First-principles data

At the GGA-PBEsol level, tetragonal Nb₂Co (I4/mcm) shows a cell volume per atom of 15.1 Å³/atom. According to HSEsol+SOC, trigonal Sn₃Sb₂Se₆ (P-31m) has a mean density of states in a window of roughly ±0.4 eV centred on EF of 0.123 states/eV per atom. At the GGA-PBEsol level, tetragonal K₂GeCl₆ (I4/m) (+1.5% shear strain between [100] and [001]) (remark: without LO-TO splitting) shows a maximum zone-center phonon frequency (no LO-TO splitting) of 306 cm^-1. According to BEEF-vdW, tetragonal MgZr₆Al (P4/mmm) has a mean density of states in a window of roughly ±0.2 eV centred on EF of 0.881 states/eV per atom. At the r²SCAN level, ZnHgO2 (C2/c) (-4.5% biaxial strain in the (001) plane, other dimensions held) (remark: without LO-TO splitting) shows a maximum zone-center phonon frequency (no LO-TO splitting) of 706 cm^-1. According to r²SCAN, rhombohedral Ba₂SrW₂O₉ (R-3m) (+2.25% shear strain between [1-100] and [0001]) has a strain energy per atom of 1.226 meV/atom and a shear stress of 1.278 GPa. At the GGA-PBEsol level, ZrRuGa (Imma) (remark: without LO-TO splitting) shows a maximum zone-center phonon frequency (no LO-TO splitting) of 341 cm^-1. At the GGA-PBEsol level, tetragonal CaPb₂SnTe₄ (P4/mmm) shows a cell volume per atom of 32.5 Å³/atom. According to RPA@r2SCAN, monoclinic Cs₂NaLi₃F₆ (C2) has a formation energy of -2.97 eV per atom. At the r²SCAN level, tetragonal LaRh₂AsP (I4mm) shows a cell volume per atom of 18.4 Å³/atom. At the LDA level, tetragonal SrCaW₂O₈ (I-4) shows an average electronic part of the relative permittivity of 3.720, a static refractive index n(0) averaged over directions of 1.929 and a birefringence (ne − no) of 0.013. According to HSE, V2MoAl (Ama2) has a mean density of states in a window of roughly ±0.2 eV centred on EF of 0.570 states/eV per atom. According to r²SCAN, InGaAl3N5 (R3m) has an εs of 9.4. According to r²SCAN, trigonal MgCd₃S₄ (P3m1) (+1.5% uniaxial strain along [0001]) has a computed Eg of 1.93 eV. According to HSE, tetragonal LuScCu₂O₂S₂ (P4mm) has a cell volume per atom of 14.3 Å³/atom. At the r2SCAN+rVV10 level, MoW3Te8 (P-6m2) shows a maximum zone-centre vibrational frequency of the computational cell of 278.2 cm^-1 and an energy relative to the composition-weighted average of MoTe₂ and WTe₂ in their P-6m2 forms of -1.009 meV/atom.